AgInAt₄ (space group I4̄), -0.8% biaxial strain in the (001) plane / r2SCAN+D4 / mean electronic dielectric constant ε_∞ 5.020 / n_∞ (orientational average) 2.241
NaBa4CuC2O10 (space group I-42m), at 12 GPa / PBEsol / mean electronic dielectric constant ε_∞ 4.014 / n_∞ (orientational average) 2.003 / Δn (n_e − n_o) -0.057
BeZn₅O₆ (space group P31m) / PBEsol (remark: doubtful) / mean electronic dielectric constant ε_∞ 4.534 / direction-averaged lattice contribution to the thermal conductivity at 300 K 18.80 W/(m·K) / lattice thermal conductivity perpendicular to the c axis at 300 K 17.84 W/(m·K) / κ_ph ∥ c at 300 K 20.72 W/(m·K) / Tr(κ_L)/3 at 300 K with zero isotopic mass variance 20.02 W/(m·K) / n_∞ (orientational average) 2.129
Ga2O3 (space group Pnma), on the lattice of Sc2O3 / r²SCAN (remark: doubtful: the cells may differ in a second way, such as a distortion that only some of them made, so their differences needn't come from the stated change) / mean electronic dielectric constant ε_∞ 4.337 [measured: unstrained Ga2O3 (β, C2/m): electronic permittivity = 3.57]
Ca₂Y₂AgAuTe₆ (space group Amm2), +2% biaxial strain in the (001) plane / PBEsol (remark: doubtful) / mean electronic dielectric constant ε_∞ 11.08 / n_∞ (orientational average) 3.328
K₃SbSe₃ (space group R3m), on the lattice of K3SbTe3 / AM05 / mean electronic dielectric constant ε_∞ 3.946 / n_∞ (orientational average) 1.987 / Δn (n_e − n_o) -0.232
KY₂F₇ (space group Cmmm) / r²SCAN / mean electronic dielectric constant ε_∞ 2.065 / n_∞ (orientational average) 1.437
ordered Sc₀.₂₅In₀.₃₇₅Ga₀.₃₇₅N (space group P3m1) / PBEsol (remark: doubtful) / mean electronic dielectric constant ε_∞ 7.454 / direction-averaged lattice contribution to the thermal conductivity at 300 K 37.61 W/(m·K) / lattice thermal conductivity perpendicular to the c axis at 300 K 49.08 W/(m·K) / κ_ph ∥ c at 300 K 14.68 W/(m·K) / Tr(κ_L)/3 at 300 K with zero isotopic mass variance 38.75 W/(m·K) / n_∞ (orientational average) 2.730
BaSrCa2S8 (space group P2) / PBEsol / mean electronic dielectric constant ε_∞ 6.112 / n_∞ (orientational average) 2.472
BeNa2SiSe4 (space group I-4) / PBEsol / mean electronic dielectric constant ε_∞ 5.460 / n_∞ (orientational average) 2.337 / Δn (n_e − n_o) -0.026
AuAlS₂ (space group R3̄m) / r²SCAN / mean electronic dielectric constant ε_∞ 7.031 / n_∞ (orientational average) 2.652 / Δn (n_e − n_o) 0.365
ordered AlP₀.₂₅As₀.₅Sb₀.₂₅ (space group R3m) / PBEsol (remark: doubtful) / mean electronic dielectric constant ε_∞ 9.944 / direction-averaged lattice contribution to the thermal conductivity at 300 K 28.49 W/(m·K) / lattice thermal conductivity perpendicular to the c axis at 300 K 33.27 W/(m·K) / κ_ph ∥ c at 300 K 18.95 W/(m·K) / Tr(κ_L)/3 at 300 K with zero isotopic mass variance 28.77 W/(m·K) / n_∞ (orientational average) 3.153
ordered HgAs₀.₂₅P₁.₇₅ (space group P1) / PBEsol (remark: doubtful) / mean electronic dielectric constant ε_∞ 13.79 / n_∞ (orientational average) 3.713
ordered LiInSe₀.₅S₁.₅ (space group C2) / r2SCAN+D4 / mean electronic dielectric constant ε_∞ 4.806 / n_∞ (orientational average) 2.192
AgInSe₂O₈ (space group C2/m) / PBEsol (remark: doubtful) / mean electronic dielectric constant ε_∞ 3.870 / n_∞ (orientational average) 1.967
ordered Ba₀.₂₅Sr₀.₇₅C₂ (space group C2) / r²SCAN / mean electronic dielectric constant ε_∞ 3.372 / n_∞ (orientational average) 1.836